Simulation summary

Within HSE06-D3(BJ)//r2SCAN+rVV10 with a CCSD(T) cluster correction, the etch step (*O)SiF3 + HF(g) + MeOH(g) → *OH + CH3OH(g) + SiF4(g) (HF breaking the last Si-O back bond, with MeOH as the proton's relay; once the site has reacted with 2 HF) on (101) surface of α-cristobalite SiO2 with a single-silanol density of 4.9 nm⁻² (1.63 nm² cell) (remark: r2SCAN+rVV10 missed its lab check on barriers; the saddle may be that of another motion) is found to have an activation barrier (from the adsorbed state) of 0.68 eV, a transition-state energy (relative to the separated reactants) of -0.45 eV, a reverse barrier (from the adsorbed products) of 0.64 eV and an overall barrier (largest rise from any state to a later one, desorption included) of 1.11 eV.
The etch step (*N)2(*NH)Si(OH) + H2O(g) + NH3(g) → (*N)2Si(OH)2···*NH2 + NH3(g) (H2O adding across the Si-N back bond (to *NH), with NH3 as the proton's relay) on (0001) face of beta-Si3N4 carrying 6.0 NH2 and 6.0 NH groups per square nanometer (1.50 nm² cell) was studied in HSE06-D3(BJ)//r2SCAN+rVV10 (remark: r2SCAN+rVV10 missed its lab check on barriers; a higher saddle may lie on the way; a lower path may exist; the saddle covers only a later part of the step), where its activation barrier (from the adsorbed state) equals 2.75 eV and its transition-state energy (relative to the separated reactants) equals 1.83 eV.
Within HSE06-D3(BJ)//r2SCAN+rVV10, the reaction CH2CH(CH3)2* → H* + CH2C(CH3)2(g) (β-hydride elimination; the group's β H atom goes to the Ge atom that bore the alkyl) at the two atoms of one dimer (Ge-CH2CH(CH3)2 and Ge-H) on otherwise H-covered Ge(001)-2×1 (2.56 nm² cell) (remark: not checked against measurements) is found to have an activation barrier of 3.13 eV and a reverse barrier (from the adsorbed products) of 1.94 eV.
Within RPBE//r2SCAN+rVV10, the reaction Si-H* + SiH3(NiPr2) → Si-SiH3* + HNiPr2 (ligand exchange on a hydrogen-ended surface) on Si(110), with one H on each top Si atom (1.25 nm² cell) (remark: not checked against measurements) is found to have an activation barrier (from the adsorbed state) of 1.41 eV, a transition-state energy (relative to the separated reactants) of 1.70 eV, a reverse barrier (from the adsorbed products) of 1.27 eV and an overall barrier (largest rise from any state to a later one, desorption included) of 1.70 eV.